First-principles data

- formation of Rh(SiH2Cl)Cl2(PF3) from RhCl(PF3) and SiH2Cl2 by gas-phase oxidative addition: PBE0-D3(BJ)//ωB97X-D3(BJ) (remark: the same calculation in ωB97M-V missed its lab check on activation energies) TS enthalpy at 298 K relative to separated reactants (singlet pathway, step 2 of 2) -88.3 kJ mol⁻¹
- formation of MoH(BH2O)F4 from MoOF4 and BH3 via gas-phase addition: ωB97M-V//ωB97X-D3(BJ) (remark: not checked against measurements) TS enthalpy at 298 K relative to separated reactants (singlet pathway, step 1 of 2) 12.3 kJ mol⁻¹
- the gas-phase reaction Al(CH3CH(CH3)O)(CH3)2 + cyclo[OSiH2OSiH2OSiH2OSiH2] → Al(OSiH2OSiH2OSiH2OSiH2OCH(CH3)2)(CH3)2, second reactant: a molecular model of a siloxane ring of four Si; surface modeled: silica: r2SCAN-D4//ωB97X-D3(BJ) (remark: not checked against measurements) TS enthalpy at 298 K relative to separated reactants (singlet pathway, step 2 of 2) -89.0 kJ mol⁻¹
- bimolecular gas-phase exchange MoO2Cl2 + Al(C2H5)3 → MoO2(C2H5)Cl + Al(C2H5)2Cl: PW6B95-D3(BJ)//ωB97X-D3(BJ) (remark: not checked against measurements; DFT didn't confirm the whole path; part of the path wasn't followed, so the barrier may be higher) ΔH‡(298 K) from separated reactants on the singlet surface -51.2 kJ mol⁻¹
- gas-phase abstraction reaction of NiCl2 with CH3 to give NiCl and CH3Cl: r2SCAN-D4//ωB97X-D3(BJ) (remark: the same calculation in ωB97M-V missed its lab check on activation energies) transition-state enthalpy at 298 K (relative to the separated reactants, doublet path, step 1 of 2) -32.9 kJ/mol
- bimolecular gas-phase exchange NbBr5 + AlH3 → NbHBr4 + AlH2Br: r2SCAN-D4//ωB97X-D3(BJ) (remark: not checked against measurements) TS enthalpy at 298 K relative to separated reactants (singlet pathway, step 2 of 2) -103.9 kJ mol⁻¹
- gas-phase reaction Si(OCH3)3(CH2CH2CH3) + cyclo[OSiH2OSiH2OSiH2] → Si(OCH3)2(CH2CH2CH3)(OSiH2OSiH2OSiH2OCH3), second reactant: a molecular model of a siloxane ring of three Si; surface modeled: silica: PW6B95-D3(BJ)//ωB97X-D3(BJ) (remark: not checked against measurements; a lower saddle may exist) TS enthalpy at 298 K relative to separated reactants (singlet pathway, step 1 of 2) 28.3 kJ mol⁻¹
- gas-phase ligand exchange WH2Cp2 + AlH3 → WH3Cp + AlH2Cp: ωB97M-V//ωB97X-D3(BJ) (remark: not checked against measurements; strong spin-orbit coupling is left out) enthalpy of the activated complex at 298 K relative to the separated-reactant asymptote (triplet route, elementary step 1 of 2) 87.9 kJ mol⁻¹
- gas-phase oxygen transfer Ru(C2H5)Cp(CO) + N2O → RuO(C2H5)Cp(CO) + N2: ωB97M-V//ωB97X-D3(BJ) (remark: this method missed its lab check on activation energies; one step's saddle wasn't found in DFT) enthalpy of the activated complex at 298 K relative to the separated-reactant asymptote (triplet route, elementary step 1 of 2) 168.7 kJ mol⁻¹
- gas-phase reaction Hf(CH3O)3Cp + Si(NH2)4 → Hf(CH3O)2(NH2)Cp + Si(NH2)3(OCH3), second reactant: a molecular model of an amino group; surface modeled: silicon nitride: PW6B95-D3(BJ)//ωB97X-D3(BJ) (remark: not checked against measurements; another of the model's groups binds in the highest saddle, which may lie too low) TS enthalpy at 298 K relative to separated reactants (singlet pathway, step 1 of 2) -62.1 kJ mol⁻¹
- gas-phase ligand exchange RhCp(CO)2 + AlCl3 → RhCl(CO)2 + AlCpCl2: PBE0-D3(BJ)//ωB97X-D3(BJ) (remark: not checked against measurements) TS enthalpy at 298 K relative to separated reactants (singlet pathway, step 1 of 2) 9.5 kJ mol⁻¹
- gas-phase ligand exchange Mo(CH2CHCH2)Cp(CO)2 + Al(CH3)3 → Mo(CH2CHCH2)(CH3)(CO)2 + Al(CH3)2Cp: PW6B95-D3(BJ)//ωB97X-D3(BJ) (remark: not checked against measurements) TS enthalpy at 298 K relative to separated reactants (singlet pathway, step 1 of 2) 132.7 kJ mol⁻¹
- the gas-phase reaction WCl5 + Si(NH2)4 → W(NHSi(NH2)3)Cl4 + HCl, second reactant: a molecular model of an amino group; surface modeled: silicon nitride: PBE0-D3(BJ)//ωB97X-D3(BJ) (ωB97X-V for some structures) (remark: not checked against measurements; another of the model's groups binds in the highest saddle, which may lie too low; a far lower saddle may exist; strong spin-orbit coupling is left out) transition-state enthalpy at 298 K (relative to the separated reactants, doublet path, step 2 of 2) -54.8 kJ/mol
- bimolecular gas-phase exchange NbI5 + AlH(CH3)2 → NbHI4 + Al(CH3)2I: PBE0-D3(BJ)//ωB97X-D3(BJ) (remark: not checked against measurements) TS enthalpy at 298 K relative to separated reactants (singlet pathway, step 2 of 2) -128.2 kJ mol⁻¹
- the gas-phase ligand exchange MoOF4 + AlH(CH3)2 → MoH(O)F3 + Al(CH3)2F: CCSD(T)//ωB97X-D3(BJ) (ωB97X-V for some structures) (remark: not checked against measurements; its basis overbinds saddles with such heavy atoms, so the barrier is probably too low) TS enthalpy at 298 K relative to separated reactants (singlet pathway, step 2 of 2) -105.0 kJ mol⁻¹
- gas-phase silylation Rh(acac)(cod) + SiH4 → Rh(SiH3)(cod) + Hacac, Hacac: acetylacetone (enol), acac: acetylacetonate, cod: 1,5-cyclooctadiene: ωB97M-V//ωB97X-D3(BJ) (remark: not checked against measurements) TS enthalpy at 298 K relative to separated reactants (singlet pathway, step 2 of 2) 104.8 kJ mol⁻¹